Computed values

Within r²SCAN+rVV10, FeCoLa$_2$O$_6$ (R$\bar{3}$, no. 148) is found to have a maximum on-site magnetic moment of 3.75 μ_B, a spontaneous magnetization of 0.51 T and an energy by which FM order is favored over the best competing order of 5 meV per magnetic atom.

Within DD-r²SCANH with spin-orbit coupling, MgSnP2 (I-42d) is found to have an energy by which the lowest direct gap exceeds the band gap with the DD-r2SCANH functional of 0.00 eV.

Li8MgGe (P4/m) was studied in GGA-PBE, where its total magnetic moment per atom equals 0.00 μB per atom.

Within r²SCAN+U, Li2CoO3 (Cmc21) is found to have an atomic volume of 10.6 Å3/atom.

Gd2Rh2Pd2P3 (I-4m2) was studied in r2SCAN meta-GGA, where its ρ$_{calc}$ equals 8.82 g/cm3, its decomposition energy (negative if stable) equals 1 meV per atom, its energy of cohesion equals 5.32 eV/atom and its Fermi-level density of states equals 0.48 per eV per atom.

Within GGA-PBE, AlKSe$_2$ (I4/mcm, no. 140) is found to have a calculated direct band gap of 2.83 eV.

YF$_5$ (Cmmm, no. 65) was studied in GGA-PBE, where its formation enthalpy equals -2.70 eV/atom.

Within r²SCAN+U+rVV10, SrCrO2 (P4/mmm) is found to have an atomic volume of 13.5 Å3/atom.